First-principles data

According to PBE0, Ba2Ga6O11 (Pnnm) has a static dielectric constant ε_0 of 12.7. At the r2SCAN+U, with HSE06's ε∞ level, V₄BaO₉ (P2/c, no. 13) shows a static dielectric constant ε_0 of 16.9. According to r2SCAN+D4, Cd₄O₅H₂ (P3̄m1, no. 164) has a static dielectric constant ε_0 of 12.8. At the r2SCANh level, chalcopyrite BeSiAs₂ shows a static dielectric constant ε_0 of 10.1. According to r2SCAN, Ga₂SrS₄ (Cccm, no. 66) has a static dielectric constant ε_0 of 8.8. Experiment gives Ga2SrS4 (orthorhombic, Fddd) a static permittivity of 14. According to r2SCAN+U, with HSE06's ε∞, Fe₂O₅Te (P2₁/c, no. 14) has a static dielectric constant ε_0 of 17.3. At the r2SCAN level, β-Si₃N₄ (P6₃/m, no. 176) shows a static dielectric constant ε_0 of 7.7. In experiments on it, the static permittivity is 7.9 (ceramic, hot-pressed, at 10 GHz). According to r2SCANh, GaMg₂AgS₄ (I4̄2m, no. 121) has a static dielectric constant ε_0 of 7.1.